According to r2SCAN, Al1 As2 Ga3 P2 [Fmm2, orthorhombic] has a ΘD (elastic) of 408.9 K.

According to PBEsol, As1 Sb1 Sr3 [Pmmn, orthorhombic] has a ΘD (elastic) of 220.0 K.

According to PBEsol, Bi1 S1 Sc2 [R-3m, rhombohedral] has a ΘD (elastic) of 294.8 K.

According to PBEsol, Ag1 P1 S1 [Pnma, orthorhombic] has a ΘD (elastic) of 260.2 K.

At the MACE-MPA-0 (machine-learned potential) level, Al6 Co5 [Immm, orthorhombic] shows a ΘD (elastic) of 604.5 K.

At the PET-OMat-S (machine-learned potential) level, Mg5 Ni4 Sr2 Zn1 [Cmmm, orthorhombic] shows a ΘD (elastic) of 319.1 K.

At the PBEsol level, La6P5S [C2/m] shows a ΘD (elastic) of 330.1 K.

According to HSE06, Hg1 Mg3 Se1 Te3 [R3m, rhombohedral] has a ΘD (elastic) of 184.2 K.

According to HSE06, Ba1 H3 N3 Sr5 [P31m, trigonal] has a ΘD (elastic) of 274.6 K.

At the PBEsol level, Au1 Cu2 La1 [R3m, rhombohedral] shows a ΘD (elastic) of 217.8 K.

At the r2SCAN level, Co1 S4 V2 [C2/m, monoclinic] shows a ΘD (elastic) of 565.5 K.

According to MACE-MPA-0 (machine-learned potential), Hf1 Ru1 Si2 Zr1 [C2/m, monoclinic] has a ΘD (elastic) of 413.4 K.